According to r²SCAN, NbZr₂Ge₆ (space group C222) has a states at the Fermi level of 0.29 per eV per atom.
According to r2SCAN+rVV10, Pd₂FrCl₈ (space group P2/m) has a states at Fermi level with spin-orbit coupling of 0.11 per eV per atom.